C24H38Cu4I6N4O4 (P-1); r2SCAN+rVV10; elastic constant C11 21.5 GPa; elastic constant C12 14.1 GPa; elastic constant C13 5.3 GPa; elastic constant C22 22.4 GPa; elastic constant C23 9.0 GPa; elastic constant C33 26.1 GPa
Nd4PdO7 (No. 2); r2SCAN meta-GGA (remark: 4f levels left out); energy above the hull (EAH) 4 meV per atom; calculated density 7.32 g cm⁻³
KLa5C2Cl10 (No. 14); r2SCAN+rVV10; K 3p orbital occupancy per atom 6.0; K 3p-band center vs. VBM (occupied states) -14.25 eV; La 5d orbital occupancy per atom 1.6; La 4f orbital occupancy per atom 0.2; La 4f-band center vs. VBM (occupied states) -2.47 eV; C 2p orbital occupancy per atom 3.1
Ag3Mn3TiS8 (No. 166); r2SCAN + spin-orbit coupling; total spin magnetisation (μ₀M_spin) 0.51 T
SmB2C2 (No. 127); r2SCAN meta-GGA; interband ε_2 at 0.5 eV 14; interband ε_2 at 0.75 eV 13; interband ε_2 at 1 eV 4.4; interband ε_2 at 1.25 eV 2.1; interband ε_2 at 1.5 eV 1.4; interband ε_2 at 2 eV 4.8
C4H14F4N2O2V (No. 2); r2SCAN+rVV10; ΔE to next VB (same spin) 0.00 eV
BiMg2MnO6 (No. 146); r2SCAN+U; shear modulus of elasticity 80.9 GPa; Young's modulus 206 GPa; Poisson ratio (ν) 0.27; calculated density 6.14 g cm⁻³; modulus of hydrostatic compression 152 GPa; universal anisotropic index 0.10
Nb(PF6)F4 (P-1); r2SCAN+rVV10; conduction-band effective mass 12.00 m₀
Rb3NaCo2Cl8 (No. 164); r2SCAN+U+rVV10; ΔE to next VB (same spin) 0.00 eV
PaTcO5 (No. 15); r2SCAN meta-GGA; electric field gradient V_zz at Tc -1.86 ×10²¹ V/m²; (V_xx − V_yy)/V_zz at the Tc site 0.89; Tc NQCC (absolute value) 5.82 MHz; maximum technetium nuclear quadrupole resonance (NQR) frequency 0.904 MHz
SrNi4Ge6 (No. 121); r2SCAN meta-GGA; mean atoms-in-molecules (AIM) charge on Sr 1.32 e; mean atoms-in-molecules (AIM) charge on Ni -0.21 e; mean atoms-in-molecules (AIM) charge on Ge -0.08 e
C11H15NO4 (No. 4); r2SCAN+rVV10; calculated electronic band gap 3.66 eV
Hf3NbMn4 (No. 47); r2SCAN meta-GGA; mean atoms-in-molecules (AIM) charge on Hf 1.03 e; mean atoms-in-molecules (AIM) charge on Nb 0.34 e; mean atoms-in-molecules (AIM) charge on Mn -0.86 e
LiPaICl4 (C2/m); r2SCAN+rVV10 shifted to the HSE06 gap; index of refraction along b at a wavelength of 589 nm 1.81; principal index of refraction at λ = 589 nm with vibration direction 26° from c 1.87; refractive index at 589 nm in a direction 37° from the a axis 1.94
LaRhAg2 (No. 139); r2SCAN meta-GGA; abs. cross section per particle volume (small sphere in water, 400–700 nm) 11 μm²/μm³; abs. cross section per particle volume (small sphere in water, 700–1350 nm) 4.7 μm²/μm³
Sr2Ru2Ga3 (No. 12); r2SCAN meta-GGA; interband ε_2 at 0.5 eV 42; interband ε_2 at 0.75 eV 24; interband ε_2 at 1 eV 28; interband ε_2 at 1.25 eV 27; interband ε_2 at 1.5 eV 23; interband ε_2 at 2 eV 13